- Sn2OIF [Cccm, #66], temperature: 400: PET-MAD max(α_a, α_b, α_c) − min(α_a, α_b, α_c) for 300–400 K (MD, universal ML potential) 9.2 ×10⁻⁶ K⁻¹